First-principles data

[GGA-PBE] TaTiO4 (No. 65): average volume per atom = 11.4 Å³/atom